Calculated properties

rigid-ion Morse (force field) run on MgZn3O4 (P3m1), at 6 GPa finished: volume = 11.3 Å³ per atom
DFT-LDA run on Sn2Si2CGe3 (Amm2), +1.5% uniaxial strain along [010] finished: volume = 20.6 Å³ per atom